Compound	Space group	System	Theory	ΔE$_{sub}$ [eV]
tetragonal Ba$_2$Pt$_5$Si	I4mm	substitutional In on the Si site, site fraction 1/4	DFT (r2SCAN)	1.68